bond cleavage in B2* to give 2 B* at the IrSi(011) surface terminated by Si atoms (Miller indices for b < a < c)
functional: r2SCAN+rVV10//rev-vdW-DF2
remark: the same calculation in rev-vdW-DF2 missed its lab check
barrier height from the adsorbed reactant to the transition state: 1.59 eV